Compound; Space group; Functional; Result
K6BaBr8; Fm-3m, no. 225; r2SCAN+rVV10; "single-particle level of the hole polaron measured from the VBM 2.48 eV; EST (hole) 0.82 eV; self-trapped hole (STH) migration energy 0.303 eV"
Ba(AsF6)(BF4); Pnma, no. 62; r2SCAN; "single-particle level of the hole polaron measured from the VBM 5.54 eV; EST (hole) 1.948 eV"
Ca2Ge7O16; P-4b2, no. 117; r2SCAN; "single-particle level of the hole polaron measured from the VBM 2.43 eV; EST (hole) 0.884 eV"
pyrochlore Ca2Nb2O7; -; r2SCAN; "single-particle level of the hole polaron measured from the VBM 1.17 eV; EST (hole) 0.424 eV"
zincblende MgO; -; r2SCAN+rVV10; "single-particle level of the hole polaron measured from the VBM 1.56 eV; EST (hole) 0.57 eV"
BaTi2O5; C2, no. 5; r2SCAN; "single-particle level of the hole polaron measured from the VBM 1.77 eV; EST (hole) 0.70 eV"
NaPO3; P-1; r2SCAN; "single-particle level of the hole polaron measured from the VBM 2.92 eV; EST (hole) 1.298 eV"
Na2Ca3Si3O10; C2/c, no. 15; r2SCAN; "single-particle level of the hole polaron measured from the VBM 2.40 eV; EST (hole) 1.065 eV"